Simulation summary

ωB97M-V//r2SCAN+rVV10 run on pristine CaO(100) surface, reaction CaCl2* + pyridine(g) → CaCl2(py)* (py = pyridine) at a top Ca atom (originally bonded to 5 O), surface area of 1.37 nm² per cell (remark: not checked against measurements; a state may be metastable) finished: ΔE_uptake of the ligand = -0.95 eV
r2SCAN+rVV10 on rev-vdW-DF2 geometries run on bare Ta(110), ordered monolayer of the phosphonic acid C6H2F5O3P (R-PO(OH)2 → RPO3H* + ½ H2, R = pentafluorophenyl), 4.35 molecules per nm², 2 per cell (remark: not checked against measurements) finished: reaction energy per molecule relative to the uncoated surface and gas-phase molecules (negative = favorable) = -3.64 eV, substrate work function before coating = 5.00 eV
HSE06 run on germanium, Cd_Ge, at the measured lattice, charge 0, spin 1, about C3v symmetry, nucleus: Ge with 4 Ge at 2.45 to 2.46 Å, 3.94 Å from the atom with the most spin, mean of 6 alike (remark: probably depends on the cell's size; sensitive to the k-mesh; the isotropic part lacks core polarization) finished: principal HFCC A(⁷³Ge), smallest in magnitude = -0.09 MHz, germanium-73 hyperfine tensor eigenvalue with the middle absolute value = -0.21 MHz, largest-magnitude principal value of the ⁷³Ge hyperfine tensor = -3.46 MHz
transition-state theory on HSE06-D3(BJ)//r2SCAN+rVV10 run on α-cristobalite SiO2(101) at a hydroxyl coverage of 4.9 nm⁻² (one OH per silanol Si), reaction O-SiCl3* + H2O2 → O-SiCl2(OOH)* + HCl (co-reactant's ligand exchange; following O-H* + SiCl4 → O-SiCl3* + HCl; the grafted Si is bonded to one O of the surface), in-plane supercell area of 1.63 nm² (remark: r2SCAN+rVV10 missed its lab check on barriers) finished: decadic logarithm of the unimolecular rate constant (s⁻¹) for reaction of the adsorbed complex at 300 °C = 3.2, decadic logarithm of the unimolecular rate constant (s⁻¹) for reaction of the adsorbed complex at 400 °C = 4.3
PBEsol run on HfO2 in the tetragonal P42/nmc structure with Nd replacing 6.25% of the cations, charge-balanced by vacancies on 1.56% of the O sites, 0% biaxial strain relative to the polar phase's (001) plane, lowest-energy orientation for this phase, one Hf30Nd2O63 SQS cell (remark: not checked against measurements; the tetragonal cell is distorted, and is tetragonal only on average) finished: shortest pseudocubic lattice parameter = 5.041 Å, middle pseudocubic lattice parameter = 5.099 Å, largest of the three pseudocubic cell lengths = 5.254 Å
PBEsol + non-self-consistent spin-orbit coupling on rescaled r2SCAN geometries run on OsAl (space group Pm-3m) (remark: not checked against measurements) finished: bulk ballistic conductance per unit area along [011] at room temperature = 1.25 ×10¹⁵ S/m²
B3LYP-D4/C-PCM run on second intermediate in the aqueous cleavage of the Si-O bond of Si(OH)3-OSi(CH3)3 (a cluster model of a silylated oxide or low-k film) by water, 3 further explicit waters, in pure water, associative path; at this point: adduct finished: Si-O bond distance (bond to the leaving group) = 1.977 Å
optB86b-vdW on r2SCAN geometries run on HfC (space group Fm-3m), Nb migration by the interstitial mechanism (remark: not checked against measurements) finished: barrier to long-range 3D migration = 1.30 eV, formation energy of the highest transition state for Nb migration, referenced to bulk Nb = 11.12 eV
r2SCAN with a full core hole run on amorphous In-Ga-Zn oxide (In:Ga:Zn = 1:1:4), O atom (neighbours Zn at 1.90 Å (which has 5 O), Zn at 1.90 Å (4 O), Zn at 1.94 Å (4 O)), defect-free, quenched sample 5, 1 eV broadening, energy scale calibrated to ZnO's measured peak (remark: not checked against measurements; a learned potential made the glass) finished: σ_peak (O K-edge absorption, 1st of 3 peaks) = 1.00 Mb, O K-edge XAS peak cross-section (peak 2 of 3) = 0.50 Mb, σ_abs at the 3rd of 3 O K-edge peaks = 0.49 Mb
HSE06 run on interstitial O near the interface of amorphous Al2O3 on amorphous SiO2, 5.6 Å into the amorphous SiO2 from interface 1, bonded to 1 O + 1 Si at charge +1, bonded to 2 Si at charge -2 (remark: one site in one model; not converged with the cell's size; this method missed its lab check) finished: ε(+1/0) − E_VBM, a-Al2O3 = 0.17 eV, (+1/0) charge transition level below the CBM of amorphous Al2O3 = 5.27 eV, ε(+1/0) − E_VBM, a-SiO2 = 0.69 eV, (+1/0) charge transition level below the CBM of amorphous SiO2 = 6.79 eV, ε(0/-2) − E_VBM, a-Al2O3 = 3.40 eV, (0/-2) charge transition level below the CBM of amorphous Al2O3 = 2.04 eV
HSE06 run on gallium phosphide, Si_Ga–Si_Ga, charge-state-specific ground-state geometry (remark: not checked against measurements) finished: formation energy change ΔE_form of the defect in charge state 0 for a -1.5% hydrostatic change in cell volume = -55 meV, formation energy change ΔE_form of the defect in charge state 0 for a +1.5% hydrostatic change in cell volume = 48 meV, formation energy shift for q = 0 under -2% in-plane biaxial strain on (001), energetically preferred orientation = -172 meV, formation energy at -1% strain under [110] uniaxial stress relative to the unstrained crystal, charge state 0, energetically most favourable orientation = -44 meV, formation energy at +1% strain under [110] uniaxial stress relative to the unstrained crystal, charge state 0, energetically most favourable orientation = -21 meV
transition-state theory on rev-vdW-DF2 with r2SCAN+rVV10's prefactor run on single Al adatom on Si(100)-(2×1), with one OH and one H on each dimer, and every OH on the same side of the row (remark: the same calculation in r2SCAN+rVV10 missed its lab check on barriers; the adatom is only metastable, as it can react with the surface) finished: hop frequency per pathway in the easiest direction at 25 °C = 2900 s⁻¹, hop frequency per pathway in the easiest direction at 100 °C = 230000 s⁻¹, hop frequency per pathway in the easiest direction at 250 °C = 3.3e+07 s⁻¹, hop frequency per pathway in the easiest direction at 400 °C = 5.3e+08 s⁻¹
r2SCAN on HSE06 geometries run on monoclinic zirconia (space group #14), C_O–Si_Zr, charge +3, spin 1/2, on the O site with 3 Zr at a mean 2.09 Å, about C1 symmetry, nucleus: Zr with 7 O at 2.03 to 2.35 Å, 3.37 Å from the atom with the most spin (remark: the isotropic part lacks core polarization; in a test radical the isotropic part was over 25% off the all-electron value) finished: ⁹¹Zr anisotropic hyperfine coupling constant b (A∥ = a + 2b) = -1.02 MHz
ωB97M-V/SMD//B3LYP-D4 with no outer waters run on the aqueous conversion of [Mn(C4H5O6)(H2O)4]⁺ (octahedral, sextet, ligand bound by 1 alcohol OH and 1 carboxyl O, protonated at alcohol O, carboxyl O and coordinated alcohol O) to [Mn(C4H5O6)(H2O)5]⁺ (octahedral, sextet, ligand bound by 1 carboxyl O, protonated at alcohol O ×2 and carboxyl O), balanced by liquid water; ligand, in any protonation state: L-tartrate (remark: not checked against measurements) finished: change in standard Gibbs free energy at 25 °C = 1.1 kJ/mol
DD-r2SCAN run on cassiterite (tin dioxide), V_Sn, spin state with total moment 2 μB for defect charge -2 and 1 μB for defect charge -3 (remark: one charge is never the lowest (negative U); such values missed their lab check) finished: vertical excitation energy from the defect level to the CBM, initial charge state -3 = 2.38 eV, vertical transition energy for radiative hole capture, initial charge state -3 = 1.61 eV
r2SCAN molecular dynamics run on cubic magnesium oxide (space group #225), O primary knock-on atom (PKA), single 42.8 eV recoil event, 6 Mg nearest neighbours, 184-atom supercell at 0 K, initial velocity ~3° from [211] and 33° from the vector to one of those neighbours, aimed to miss the Mg atom 1.8 Å ahead by 1.1 Å finished: time of maximum potential energy = 62.4 fs, distance between the recoiling atom and its original site at the time of maximum PE = 2.95 Å, minimum Mg–Mg pair separation r_min attained in the simulation box = 1.74 Å, closest approach between any magnesium atom and any oxygen atom in the cell = 1.20 Å, minimum O–O pair separation r_min attained in the simulation box = 1.20 Å
RPBE ΔSCF on r2SCAN+rVV10 geometries run on Ru(0001), with a quarter layer of O in hcp hollows (2×2), O atom (bonded to C and Hf, and to Ru of the surface; one of 2 alike) of intact adsorbed Hf(OtBu)4, coverage 0.57 per nm² (remark: not checked against measurements; a bond of the surface opens) finished: core-level O 1s binding-energy shift (relative to O bonded to C and Hf in gaseous Hf(OtBu)4, after adding the adsorbate-free surface's work function) = -0.76 eV
PBEsol on rescaled r2SCAN geometries run on tetragonal titanium trialuminide (space group #139), freestanding 0.91-nm-thick (112)-oriented thin film, D0_22, 4 atomic layers thick, T = 300 K, transport along [1-10] (remark: not checked against measurements; functionals differ widely on its moments) finished: ballistic conductance per unit width at E − E_F = -0.2 eV = 6.41 G₀/nm, ballistic conductance per unit width at E − E_F = -0.1 eV = 5.41 G₀/nm, ballistic conductance per unit width at E − E_F = +0.1 eV = 4.15 G₀/nm, ballistic conductance per unit width at E − E_F = +0.2 eV = 4.49 G₀/nm
PBEsol on HSE06 geometries run on hexagonal La2O3 (space group P-3m1), Si on La's site next to interstitial H, charge +1, spin 1/2, about C1 symmetry, nucleus: La with 7 O at 2.40 to 2.85 Å, 3.84 Å from the atom with the most spin (remark: this charge is never the stable one; probably depends on the cell's size) finished: spin density integrated over the atom's Voronoi cell = 0.122 electrons
r2SCAN + T-matrix and Boltzmann transport run on 3C-silicon carbide (space group #216), N_i, RTA at 300 K, q = +1, S = 2/2, n_def = 1×10²⁰ cm⁻³, without phonon–carrier scattering (remark: this method missed its lab check on dopants that give free carriers; the defect's scattering is probably a little low; leaves out scattering by the defect's spin or reorientation; may not be converged in the phonon mesh) finished: frequency below which phonons carry 50% of the heat = 3.0 THz, MFP below which phonons contribute 50% of the lattice thermal conductivity = 1100 nm
harmonic transition-state theory on optB88-vdW//rev-vdW-DF2 run on elementary step SiH4* → SiH3* + H* on the Si termination of TaSi2(10-12) at 9.2 nm⁻² Cl precoverage, in-plane cell area 1.53 nm² (remark: the same calculation in rev-vdW-DF2 missed its lab check on clean surfaces' barriers; the layer has a lower arrangement that the search missed; the surface itself rearranges; the layer rearranges into a higher form than its reference, and a lower one may exist; may include a further rebuilding of the surface; the layer is metastable) finished: common logarithm of the reaction probability per surface collision from the gas phase at 300 °C, layer blocking not included = -12.1
PBE0-D3(BJ)/SMD//B3LYP-D4 run on oxidation of the Si–C bond in Si(OH)2F-CH3 (a cluster model of a low-k organosilicate dielectric) by aqueous H2SO5, +3 explicit H2O, [preassociated etchant] = 1 M, stepwise oxidation (remark: this method missed its lab check; the change with temperature is unreliable) finished: log10 of the Eyring rate constant per bond (s⁻¹) at 80 °C and 1 M preassociated etchant = -7.3, log10 of the Eyring rate constant per bond (s⁻¹) at 130 °C and 1 M preassociated etchant = -6.0
r2SCAN ΔSCF on r2SCAN+rVV10 geometries run on bare monoclinic HfO2(001), Cl atom (bonded to 2 Hf of the surface) of reacted TaCl5 (split into Cl4Ta (on Hf and O) and Cl (on Hf)), coverage 0.95 per nm² (remark: its lab check passed, but had no case like this; the surface is metastable, as it has a lower form; other products may be lower) finished: Cl 2p3/2 core-level binding energy (CLBE, from the surface's pre-adsorption vacuum level, aligned to one measured peak) = 204.34 eV
DD-r2SCAN run on beta-gallium oxide, Se_O, O site surrounded by 3 Ga atoms averaging 1.91 Å away, m_tot(q = +4) = 0 μB, m_tot(q = +3) = 1 μB, q = +4 not in its ground-state configuration (remark: it has rearranged away from the named sites; a lower electronic state was found; one charge is never the lowest (negative U); an unsure charge correction; such values missed their lab check) finished: classical (Franck-Condon) emission energy for radiative electron capture at charge +4 = 1.18 eV
rev-vdW-DF2 run on reaction Rh(EtCp)(chd)* → Rh(chd)* + (EtCp)* on Rh(111) precovered with 7.6 O per nm², 1.57 nm² cell, chd: 1,3-cyclohexadiene (remark: this method missed its lab check on clean surfaces' barriers; the layer rearranges into a lower form than its reference; includes a transfer of charge that depends on the cell, and is probably overstated; the layer has a lower arrangement that the search missed; counts from the reactant's rearranged layer; the top may be too high, as its layer is in a higher form than the reactant's; the search may have missed a lower arrangement of the layer; DFT didn't follow the whole path) finished: forward barrier E_a,fwd, referenced to the adsorbed reactant = 1.27 eV
r2SCAN+rVV10 run on a-Si:H (10% H, H12Si108 cell), reaction Si-Si + CH3OH → Si-OCH3 + H-Si of one molecule with one Si-Si bond, at one 2.38 Å bond picked as typical, with the attacked Si bonded to 4 Si, and the leaving Si to 4 Si at angles of 96°, 110° and 131° to the bond, in the product (remark: a learned potential made the glass; the search may have missed a lower form) finished: Si···Si separation between the attacked centre and the departing atom = 3.25 Å, Si···O separation of the attacked centre and the guest molecule's O = 1.72 Å, distance between the O of the molecule and the transferred H = 2.26 Å, Si···H distance (leaving atom to transferred atom) = 1.55 Å
CCSD(T)//ωB97X-D3(BJ) run on gas-phase ion-pair formation e⁻ + VCl3(NMe2) → VCl2(NMe2)⁺ + Cl⁻ + e⁻ (remark: not checked against measurements; some of this molecule's thresholds have a large triples correction; spin-contaminated) finished: reaction threshold energy from thermochemistry at 0 K = 7.96 eV
r2SCAN run on β-silicon nitride, Ta_i, spin state with total moment 2 μB for defect charge +1 and 1 μB for defect charge 0 (remark: such values missed their lab check) finished: energy released on relaxing charge state +1 from the equilibrium geometry of charge state 0 to its own = 0.65 eV, Huang–Rhys S of the final charge state +1 after a vertical transition at the geometry of charge state 0 = 9.6, ħω_eff, charge state q = +1, along the +1/0 configuration coordinate = 56 meV, energy released on relaxing charge state 0 from the equilibrium geometry of charge state +1 to its own = 0.60 eV, Huang–Rhys S of the final charge state 0 after a vertical transition at the geometry of charge state +1 = 9.0, ħω_eff, charge state q = 0, along the +1/0 configuration coordinate = 53 meV
HSE06 run on YAG (YAG), Ni_i (remark: a lower state may be missing; less sure for a partly filled d or f shell; the host's gap may be too narrow; this method missed its lab check) finished: (+3/+2) level relative to the valence band maximum = 0.43 eV, (+3/+2) level's depth below the conduction band minimum = 5.85 eV, (+2/+1) level relative to the valence band maximum = 3.20 eV, (+2/+1) level's depth below the conduction band minimum = 3.08 eV, (+1/0) level relative to the valence band maximum = 4.46 eV, (+1/0) level's depth below the conduction band minimum = 1.82 eV
PBEsol run on 1L AgScP2S6 (CuInP2S6 prototype), dipole-up state, relaxation started from a polar geometry (remark: not checked against measurements; it has no polar well) finished: absolute VBM position (referenced to the vacuum above) = -6.065 eV, conduction band minimum relative to the top vacuum level = -4.183 eV
rev-vdW-DF2 run on cyclo[C(CH3)CH2CH2CH2CH] adsorbed on Al-terminated D023-ZrAl3(110) (remark: this method missed its lab check) finished: chemisorption or physisorption energy (negative if bound) = -0.90 eV, formation energy w.r.t. CH4(g) + H2(g) = 4.35 eV
HSE06 on r2SCAN geometries run on amorphous InGaZnO_x (In/Ga/Zn molar ratio 5/1/6), O atom (bonded to 2 In and 2 Zn; 3.96 Å from the defect) at two interstitial H from a split H2 (charge 0; as one H on metal and a hydroxyl; the metals nearest to either H are Zn at 1.7 Å, Zn at 1.8 Å, In at 2.7 Å, Zn at 2.7 Å and Zn at 2.7 Å) (remark: such values missed their lab check; a learned potential made the glass) finished: electric quadrupole coupling constant C_Q of the O-17 nucleus = 3.42 MHz